Calculated properties

ωB97X-D3(BJ) predicts that the formation of RuHCl4I from RuCl4 and HI by gas-phase oxidative addition (remark: a ground state's spin is unsure) has a Hirshfeld charge of Ru in the first reactant of 0.51 e.